Li4Fe4As3Bi (space group P4mm, tetragonal) by DFT-PBEsol -> total magnetic moment per atom 0.12 μ_B/atom
Sr3Zr2SnO9 (space group P4/mmm, tetragonal) by DFT-PBEsol -> m_e* 0.43 m_0